Computed values

DFT-PBE run on V2ZrC3 (I4/mmm, no. 139), lattice parameters set to ZrTa2C3 values finished: electronic density of states near the Fermi level (within about 0.2 eV) = 0.680 states/eV per atom
optB88-vdW run on HfZr2N3 (I4/mmm) finished: electronic density of states near the Fermi level (within about 0.2 eV) = 0.317 states/eV per atom
DFT-PBEsol run on Ag2Na (Fd-3m, no. 227), +0.5% (001) biaxial strain finished: electronic density of states near the Fermi level (within about 0.2 eV) = 0.272 states/eV per atom, Drude ħω_p (rms average over x, y and z) = 6.071 eV, ħω_p,ab = 6.086 eV, Drude plasma energy ħω_p along the c axis = 6.039 eV, (ρλ)_avg over directions = 13.56 10⁻¹⁶ Ω m², ρ_0λ within the basal plane = 13.46 10⁻¹⁶ Ω m²
DFT-PBE run on hexagonal molybdenum phosphide finished: electronic density of states near the Fermi level (within about 0.2 eV) = 0.384 states/eV per atom, mean Fermi velocity ⟨v_F⟩ = 6.271 10⁵ m/s